| formula | symmetry | method | remark | energy of mixing from Ca3WO6 and Pb3WO6 in the C2/m structure [meV/atom] |
|---|---|---|---|---|
| CaPb2WO6 (calcium lead tungsten oxide) | C2/m | HSEsol | doubtful: the cell and its end members may not have kept one structure | -43.71 |